First-principles data

In2 Se3 Zr1 (space group P21/m) by r²SCAN => net spin moment 0.0 μB/atom
As1 Be1 Li1(001) (space group P4/nmm) by r²SCAN => surface energy σ 0.4 J/m2
HfZr2O (space group Pnna) by r²SCAN+rVV10 => rigidity modulus 80 GPa, Young modulus 202 GPa
In4 Te3 (space group Pnnm) by derived from AMSET without the carriers' screening of phonons (r²SCAN's bands fitted to HSE06's, with spin-orbit coupling), and from the phonons' Boltzmann equation (r²SCAN+rVV10) => peak p-type ZT at 600 K with the lattice thermal conductivity scaled from 300 K 0.62
Mg1 Nd2 (space group Cmcm) by r²SCAN => density 5.44 g/cm³, decomposition energy (negative if stable) 2 meV/atom, D(E_F) 0.98 per eV per atom
Al2 Ca2 O5 (space group Ima2) by r²SCAN => heat of formation -3.3 eV/atom [measured: Al2 Ca2 O5 (phase not stated): formation enthalpy = -704 kcal/mol (298 K)]
Ga3 Ge1 Sr1 (space group I4mm) by r²SCAN+rVV10 => ω_p (E ∥ a) 6.30 eV, ħω_p,b 6.30 eV, Drude plasma frequency for E ∥ c 2.30 eV, maximum plasma frequency over all directions 6.30 eV
ErNiRh2B (space group P4/mmm) by r²SCAN, Reuss's bound at 300 K => bulk modulus (Reuss bound) at 300 K calculated with r²SCAN 184.7 GPa